We ran r²SCAN on Cu9La2Mg3 (No. 21) and found that its plasma frequency is 3.84 eV, its rms Fermi velocity is 4.70 ×10⁵ m/s, its resistivity times mean free path is 17.0 ×10⁻¹⁶ Ω m², its lowest plasma frequency is 3.57 eV, its highest plasma frequency is 4.17 eV and its resistivity times mean free path along best axis is 14.0 ×10⁻¹⁶ Ω m².
We ran r²SCAN on AlH3V3 (No. 223) and found that its plasma frequency is 3.88 eV, its rms Fermi velocity is 3.93 ×10⁵ m/s and its resistivity times mean free path is 13.0 ×10⁻¹⁶ Ω m².
When Au9Sn (No. 12) is calculated with r²SCAN, the plasma frequency is 6.69 eV, the rms Fermi velocity is 10.3 ×10⁵ m/s, the resistivity times mean free path is 11.8 ×10⁻¹⁶ Ω m², the lowest plasma frequency is 6.21 eV, the highest plasma frequency is 7.09 eV and the resistivity times mean free path along best axis is 10.6 ×10⁻¹⁶ Ω m².
We ran r²SCAN on AlGaZn3 (No. 12) and found that its plasma frequency is 6.84 eV, its rms Fermi velocity is 10.4 ×10⁵ m/s, its resistivity times mean free path is 11.8 ×10⁻¹⁶ Ω m², its lowest plasma frequency is 6.60 eV, its highest plasma frequency is 7.27 eV and its resistivity times mean free path along best axis is 10.5 ×10⁻¹⁶ Ω m².
We ran r²SCAN on Ge4NiRh3 (No. 6) and found that its plasma frequency is 3.39 eV, its rms Fermi velocity is 4.57 ×10⁵ m/s, its resistivity times mean free path is 21.9 ×10⁻¹⁶ Ω m², its lowest plasma frequency is 1.66 eV, its highest plasma frequency is 5.10 eV and its resistivity times mean free path along best axis is 10.7 ×10⁻¹⁶ Ω m².
When CoGaRh2 (No. 123) is calculated with r²SCAN, the plasma frequency is 4.44 eV, the rms Fermi velocity is 4.39 ×10⁵ m/s, the resistivity times mean free path is 13.0 ×10⁻¹⁶ Ω m², the lowest plasma frequency is 4.32 eV, the highest plasma frequency is 4.68 eV and the resistivity times mean free path along best axis is 12.0 ×10⁻¹⁶ Ω m².
When Al5MnNi6 (No. 65) is calculated with r²SCAN, the plasma frequency is 4.22 eV, the rms Fermi velocity is 4.38 ×10⁵ m/s, the resistivity times mean free path is 12.7 ×10⁻¹⁶ Ω m², the lowest plasma frequency is 3.50 eV, the highest plasma frequency is 4.99 eV and the resistivity times mean free path along best axis is 9.45 ×10⁻¹⁶ Ω m².
When AuIn5La (No. 123) is calculated with r²SCAN, the plasma frequency is 5.18 eV, the rms Fermi velocity is 8.16 ×10⁵ m/s, the resistivity times mean free path is 16.0 ×10⁻¹⁶ Ω m², the lowest plasma frequency is 4.41 eV, the highest plasma frequency is 5.53 eV and the resistivity times mean free path along best axis is 14.3 ×10⁻¹⁶ Ω m².